Simulation summary

According to ωB97M-V//ωB97X-D3(BJ), the gas-phase dissociation Ir(CO)(PMe3)⁻ → Ir(CO)⁻ + PMe3 (remark: not checked against measurements; includes a large, rough spin-orbit shift) has a dissociation energy D_0 of 1.99 eV.

At the HSE06 level, an O vacancy with added H near the interface of amorphous HfO2 on amorphous InGa3Zn2O8 (1.4 Å into the amorphous InGa3Zn2O8 from interface 1) (remark: one site in one model; includes a wider rearrangement of the stack; the passivant doesn't stay bonded at the defect; not checked against measurements) shows an energy released on binding a free H atom, with the defect in charge state +1 both before and after of 3.30 eV.

At the r2SCAN with semicore states level, an O atom (bonded to 2 In and 1 Zn at 2.02 to 2.14 Å) in amorphous InGaZnO_x (In/Ga/Zn molar ratio 2/1/2) (pristine, quenched model 2) (remark: such values missed their lab check; a learned potential made the glass) shows a nuclear quadrupole coupling constant C_Q of ¹⁷O of 5.58 MHz.

At the HSE06 ΔSCF on r2SCAN+rVV10 geometries level, an N atom (in F4H3MoN2; bonded to H, N and Mo) of the adsorbed product of the step N-MoF5* + N2H4 → N-MoF4(NHNH2)* + HF (earlier: MoF6 binds at N-H and loses F as HF) on β-Si<sub>3</sub>N<sub>4</sub>(0001) termination carrying 6.0 NH<sub>2</sub> + 6.0 NH per nm² (θ = 0.67 nm⁻²) (remark: not checked against measurements; the product may have lower forms; less sure, as electrons probably drifted into a level that the hole pulls down) shows a N 1s core-level shift with respect to N bound to 2 H and another N in gaseous N<sub>2</sub>H<sub>4</sub> of -2.90 eV.

At the r2SCAN+rVV10//rev-vdW-DF2 level, the reaction Mo(N(CH3)2)4* → Mo(N(CH3)2)3* + N(CH3)2* on Mo(110) precovered with 9.1 NH per nm² (1.75 nm² of surface per periodic cell) (remark: the same calculation in rev-vdW-DF2 missed its lab check on clean surfaces' barriers; the layer rearranges into a higher form than its reference, and a lower one may exist; the barrier may be too high, as the path starts above the reactants' lowest state) shows an intrinsic activation energy of the surface step, from the adsorbed reactant of 0.63 eV.

At the PBE0-D3(BJ)//ωB97X-D3(BJ) level, gaseous GaH2(NEt2) (name: (diethylamido)dihydridogallium) (remark: not checked against measurements; the ion is at best metastable) shows an adiabatic electron affinity of 0.03 eV and a vertical detachment energy (VDE) of the anion of 0.79 eV.

According to LC-ωPBE, a Si dangling bond back-bonded to three Si atoms near the HfO<sub>2</sub>/Si(001) interface (0.7 Å into the Si from interface 2, the lower (001) face of Si against HfO2, total charge 0, reaction: Si• + H2 → Si-H + H) (remark: one path at one site in one model; the bonds that change differ from those named; the released atom ends up bonded, not free; the same calculation in HSE06 missed its lab check) has an energy change from the isolated neutral dangling bond and gaseous H<sub>2</sub> to the initial state of 0.05 eV, a saddle-point energy relative to the neutral dangling bond and H<sub>2</sub> at infinite separation of 0.87 eV, an E<sub>FS</sub> − E(DB⁰) − E(H<sub>2</sub>, gas) of 0.03 eV and an E(separated products) − E(separated reactants) of 0.94 eV.

According to r2SCAN+rVV10, the reaction B-O + NH3 → B-NH2 + H-O of one molecule with one B-O bond in borophosphosilicate glass with a 3:2:14 molar ratio of boron to phosphorus to silicon (model composition Si<sub>28</sub>B<sub>6</sub>P<sub>4</sub>O<sub>75</sub>) (product structure for a typical bond of length 1.36 Å, where the B under attack has 3 O neighbors and the departing O has 1 B and 1 Si, at 127° to the bond) (remark: the glass is a bond-switching model) has a Bader charge on B at the site of attack of 2.38 e, a q<sub>Bader</sub>(leaving O) of -1.48 e, a net Bader charge on the reacting molecule's N of -1.61 e and a Bader effective charge of the H atom that undergoes transfer of 0.66 e.